1. tetragonal Ir2CoPt (P4mm, No. 99): LDA density of states within about 0.2 eV of the Fermi energy 1.151 states/eV per atom, average Fermi velocity 3.827 10⁵ m/s, degree of spin polarisation around E_F -15.10 %, largest on-site spin moment 1.224 μB
2. Pt2GeBi (Pbcm), (100) surface, 7.8 Å film: r2SCAN+SOC density of states within about 0.2 eV of the Fermi energy 0.500 states/eV per atom
3. tetragonal Y2PdGe2 (100) surface (P4/mbm, No. 127), 13.5 Å slab: BLYP density of states within about 0.2 eV of the Fermi energy 0.592 states/eV per atom
4. orthorhombic ZrPtSi2 (001) surface (Cmcm, No. 63), 5.9 Å slab: PBEsol density of states within about 0.2 eV of the Fermi energy 0.716 states/eV per atom
5. YAuAgIn, slab model of the (110) surface, ~10 Å thick: TASK density of states within about 0.2 eV of the Fermi energy 0.433 states/eV per atom
6. Nb2WMo6 (C2/m), (100) surface, 12.1 Å film: HSEsol density of states within about 0.2 eV of the Fermi energy 0.488 states/eV per atom
7. monoclinic Au3InSbBi (001) surface (P21/m, No. 11), 8.8 Å slab: PBEsol density of states within about 0.2 eV of the Fermi energy 0.397 states/eV per atom
8. tetragonal Zr2Co2Sn (100) surface (P4/mbm, No. 127), 10.6 Å slab: PBEsol density of states within about 0.2 eV of the Fermi energy 0.732 states/eV per atom
9. AgZnGa, slab model of the (11-20) surface, ca. 9 Å thick, outermost silver exchanged for gold: PBEsol (remark: doubtful) density of states within about 0.2 eV of the Fermi energy 0.285 states/eV per atom
10. Fe5Ni6Cu (Cmmm), (010) surface, 5.3 Å film: PBEsol density of states within about 0.2 eV of the Fermi energy 1.053 states/eV per atom, degree of spin polarisation around E_F -64.84 %, largest on-site spin moment 3.023 μB
11. Cr2Pd2C (R-3m): PBEsol density of states within about 0.2 eV of the Fermi energy 1.116 states/eV per atom, Voigt–Reuss–Hill shear modulus 107.3 GPa, Young's modulus E in the Hill approximation 278.7 GPa, elastic stiffness constant C11 384.2 GPa, elastic stiffness constant C12 143.3 GPa, elastic stiffness constant C13 149.1 GPa
12. tetragonal ordered Sn0.2Ge0.8 (I41/a, No. 88): LDA density of states within about 0.2 eV of the Fermi energy 0.018 states/eV per atom
13. Ta3V2C5, slab model of the (100) surface, ≈9-Å-thick layer, film plane {211} in the underlying cubic frame: PBEsol density of states within about 0.2 eV of the Fermi energy 0.382 states/eV per atom
14. monoclinic Sc3Zn7Ga2 (100) surface (C2/m, No. 12), 8.5 Å slab: HSEsol density of states within about 0.2 eV of the Fermi energy 0.429 states/eV per atom
15. ScCoP (Pnma), (010) surface, 9.3 Å film: r²SCAN density of states within about 0.2 eV of the Fermi energy 0.644 states/eV per atom
16. orthorhombic MgPd2 (001) surface (Pnma, No. 62), 16.2 Å slab: r²SCAN density of states within about 0.2 eV of the Fermi energy 0.351 states/eV per atom
17. trigonal Au3Bi5Sb (10-10) surface (P31m, No. 157), 11.7 Å slab: r²SCAN density of states within about 0.2 eV of the Fermi energy 0.478 states/eV per atom
18. orthorhombic Ni2SnSb (100) surface (Pbcm, No. 57), 7.9 Å slab: PBEsol density of states within about 0.2 eV of the Fermi energy 0.683 states/eV per atom
19. Hf2InC (R3m), (11-20) surface, 9.8 Å film: HSE06 density of states within about 0.2 eV of the Fermi energy 0.536 states/eV per atom
20. monoclinic CoNi2Si6 (100) surface (C2/m, No. 12), 7.6 Å slab: PBEsol density of states within about 0.2 eV of the Fermi energy 0.268 states/eV per atom
21. hexagonal MgSc2B6 (10-10) surface (P6/mmm, No. 191), 9.3 Å slab: HSE06 density of states within about 0.2 eV of the Fermi energy 0.189 states/eV per atom
22. tetragonal Fe5Pt2PdNi2 (110) surface (P4/mmm, No. 123), 5.6 Å slab: PBEsol density of states within about 0.2 eV of the Fermi energy 0.913 states/eV per atom, largest on-site spin moment 3.203 μB
23. YNi2Zn4, slab model of the (100) surface, about 10 Å thick, orientation given in the ordered crystal's axes, with magnesium in place of the outermost zinc: r²SCAN density of states within about 0.2 eV of the Fermi energy 0.665 states/eV per atom
24. tetragonal Nb4Ru5Zn (110) surface (P4/mmm, No. 123), 4.4 Å slab: PBEsol (remark: doubtful) density of states within about 0.2 eV of the Fermi energy 0.888 states/eV per atom